Simulation summary

- MoOCl<sub>3</sub> adsorbed on Mo(110) with an H precoverage of 10.7 nm⁻², simulation cell of 1.12 nm² in the surface plane: rev-vdW-DF2 (remark: this method missed its lab check on clean surfaces; it may split as it lands; an adsorbed state may be short-lived) change in adsorption energy from the clean surface (positive if weaker) 1.01 eV